DFT results

We ran DFT (PBEsol) on LiH2PO3S (space group Cm) and found that its enthalpy of formation is -1.52 eV atom⁻¹.
We ran r2SCAN meta-GGA on intermetallic RhNiMg<sub>2</sub> (space group P4/mmm, No. 123) and found that its enthalpy of formation is -0.32 eV atom⁻¹.
When ordered Zr<sub>1.5</sub>Ti<sub>0.5</sub>InC (space group P3m1, No. 156) is calculated with DFT (PBEsol), the enthalpy of formation is -0.76 eV atom⁻¹.
We ran HSE06 hybrid DFT on NbGe2 (space group Fddd) and found that its enthalpy of formation is -0.37 eV atom⁻¹. When NbGe2 (hexagonal, P6222) is measured, the formation enthalpy is -87.1 kJ/mol, or -0.301 eV/atom (298 K, derived from disproportionation temperature and thermodynamic data).
When ordered Cs<sub>0.2</sub>Rb<sub>0.8</sub>I (space group Immm, No. 71) is calculated with DFT-LDA, the enthalpy of formation is -1.83 eV atom⁻¹.
We ran DFT (PBEsol) on ordered LiMg<sub>0.5</sub>Cd<sub>0.5</sub>P (space group P-4m2, No. 115) and found that its enthalpy of formation is -0.61 eV atom⁻¹.
When rubidium gold fluoride (Rb<sub>2</sub>AuF) (space group R-3m, No. 166) is calculated with r2SCAN meta-GGA, the enthalpy of formation is -1.51 eV atom⁻¹.
When TiZrPtSe6 (space group P312) is calculated with DFT-LDA, the enthalpy of formation is -0.89 eV atom⁻¹.
When beryllium lead sulfide (Be<sub>2</sub>PbS<sub>3</sub>) (space group P-3m1, No. 164) is calculated with PET-MAD-S 1.6 (machine-learned potential), the enthalpy of formation is -0.53 eV atom⁻¹.
We ran r²SCAN+D3(BJ) on BiSb3P4S4 (space group P1) and found that its enthalpy of formation is -0.10 eV atom⁻¹.
We ran HSE06+D3(BJ) on As4Te3SeCl4 (space group P1) and found that its enthalpy of formation is -0.32 eV atom⁻¹.
We ran DFT-LDA on Hf2Al (space group I4/mmm) and found that its enthalpy of formation is -0.24 eV atom⁻¹.
We ran rSCAN on ScAgGa (space group P-6m2) and found that its enthalpy of formation is -0.48 eV atom⁻¹.
We ran SevenNet-l3i5 (machine-learned potential) on Mg2ScZn6 (space group P6/mmm) and found that its enthalpy of formation is -0.20 eV atom⁻¹.
When Au2AgIn (space group C2/m) is calculated with BEEF-vdW, the enthalpy of formation is -0.10 eV atom⁻¹.
We ran PET-OMat-S (machine-learned potential) on GaAlNAs (space group Cc, No. 9) and found that its enthalpy of formation is -0.50 eV atom⁻¹.
We ran SOGGA on Ge<sub>2</sub>In<sub>2</sub>Te<sub>5</sub> (space group P-3m1, No. 164) (remark: doubtful: it includes the strain energy of another functional's geometry) and found that its enthalpy of formation is -0.16 eV atom⁻¹.
When intermetallic Sr<sub>2</sub>Au<sub>3</sub>Ga (space group Pmm2, No. 25) is calculated with PET-OMat-S (machine-learned potential), the enthalpy of formation is -0.73 eV atom⁻¹.
We ran MACE-MPA-0 (machine-learned potential) on InB4As2P3 (space group R3m) (remark: doubtful: it relaxed to a cell whose proportions differ from the given one's by over 8%) and found that its enthalpy of formation is -0.02 eV atom⁻¹.
We ran RPA@r²SCAN on Ga<sub>2</sub>AlN<sub>2</sub>Sb (space group Cm, No. 8) (remark: doubtful: it includes the strain energy of another functional's geometry) and found that its enthalpy of formation is -0.37 eV atom⁻¹.
We ran HSE06 hybrid DFT on PbGe3O8 (space group R-3) and found that its enthalpy of formation is -1.27 eV atom⁻¹.
When chalcopyrite zinc silicon diphosphide (space group I-42d, No. 122) is calculated with PET-OMAD-S (machine-learned potential), the enthalpy of formation is -0.32 eV atom⁻¹. As measured, it has a formation enthalpy of -123.9 kJ/mol.
We ran rSCAN on ZnIn<sub>2</sub>S<sub>2</sub>Se<sub>2</sub> (space group P1, No. 1) (remark: doubtful: it includes the strain energy of another functional's geometry) and found that its enthalpy of formation is -0.79 eV atom⁻¹.
When titanium tungsten nitride (Ti<sub>3</sub>WN<sub>2</sub>) (space group Imm2, No. 44) is calculated with mBEEF (remark: doubtful: it includes the strain energy of another functional's geometry), the enthalpy of formation is -1.04 eV atom⁻¹.